Calculated properties

ordered Ga0.6Al0.4N in I-4m2, uniaxially strained by +0.5% along [001] by PBE => average electron effective mass 0.21 mₑ
cubic perovskite rubidium lead bromide by PBEsol => average electron effective mass 0.18 mₑ
ordered Ba0.5Sr0.5TiO3 in Fm-3m, (001) biaxial strain, ε = +2.4% by r²SCAN => average electron effective mass 0.66 mₑ
Ge2HfN8Si3 in C2, (001) biaxial strain, ε = -1% by rSCAN => average electron effective mass 0.46 mₑ
Al3BN6Y2 in P3m1 by PBE => average electron effective mass 0.25 mₑ
GeZrO4 in P-4m2 by optB86b-vdW => average electron effective mass 0.26 mₑ
SnPtS4 in P3m1, +1.6% biaxial strain in the (0001) plane by LDA => average electron effective mass 0.53 mₑ
ordered HfGe0.5Si0.5O4 in I-4m2 by r²SCAN => average electron effective mass 0.59 mₑ
AgTaO3 in Pm-3m by GLLB-SC => average electron effective mass 0.37 mₑ
C5Ge in P3m1, (0001) biaxial strain, ε = +1.2% by r²SCAN => average electron effective mass 0.42 mₑ
Sr2HfTiO6 in Amm2, -4.5% uniaxial strain along [010], other dimensions held by PBEsol => average electron effective mass 1.24 mₑ
Cl2Li5PS4 in Amm2, uniaxially strained by +0.75% along [010] by rev-vdW-DF2 => average electron effective mass 1.27 mₑ
Y2AlBN4 in Cm by PBE => average electron effective mass 0.36 mₑ
ordered Sn0.5Si0.5O2 in P-3m1 by PBEsol => average electron effective mass 0.45 mₑ
Bi2GeTe4, nanosheet, uniaxially strained in-plane by +1.6%, normal to a shortest lattice vector, remaining dimensions unchanged by PBE => average electron effective mass 0.11 mₑ
ordered Ge1.5Si1.5N4 in Imm2, sheared by +0.75% between the [001] and [010] axes by PBE => average electron effective mass 0.37 mₑ
As4Mg4RbSc in P2/m, under biaxial strain of +3% in the (001) plane, other dimensions fixed by PBEsol (remark: doubtful) => average electron effective mass 0.43 mₑ
ordered Sn0.5Ge0.5O in P4/nmm, (001) biaxial strain, ε = +0.8% by LDA => average electron effective mass 0.24 mₑ
ordered Ta1.5Nb0.5O5 in Amm2, uniaxially strained by +1.5% along [100] by PBE => average electron effective mass 0.83 mₑ
AlGaInN3 in Cm by revPBE => average electron effective mass 0.16 mₑ
ordered Mg0.25Zn0.75S0.5Se0.5 in P3m1, at 2 GPa by WC => average electron effective mass 0.15 mₑ
CCl2P2Sr2 in C2/m, (001) biaxial strain, ε = -3% by PBE => average electron effective mass 2.35 mₑ
SCl in Aea2 by r2SCAN+D3(BJ) => average electron effective mass 2.66 mₑ
Ge5Si9 in Cm, +3.6% shear strain between [001] and [010] by PW91 (remark: doubtful: the k-points may have missed a band edge, or a crossing of bands) => average electron effective mass 0.33 mₑ
zinc aluminate spinel in Fd-3m by revPBE => average electron effective mass 0.34 mₑ
O3SnTi in Amm2 by PBE => average electron effective mass 1.11 mₑ
Ta3VO10 in P-4 by PBE (remark: doubtful) => average electron effective mass 0.76 mₑ
BGa2InN4 in Cm, at 5 GPa by LAK => average electron effective mass 0.25 mₑ
VF2 in P42/mnm, +0.5% biaxial strain in the (001) plane by mBJ => average electron effective mass 1.79 mₑ
Na2Te in Fm-3m by PBE => average electron effective mass 0.22 mₑ
ordered BaZr0.5Hf0.5O3 in P4/mmm by PBEsol => average electron effective mass 0.47 mₑ
Al2As4InSc in P3m1, (0001) biaxial strain, ε = +1.5% by LDA => average electron effective mass 0.79 mₑ